r²SCAN predicts that Pd2InAl (space group P4/mmm, tetragonal) has a volumetric mass density of 9.30 g/cc, an E_compound − E_competing phases of 14 meV/atom, a cohesive energy Ec of 4.28 eV per atom and a N(EF) of 0.31 per eV per atom.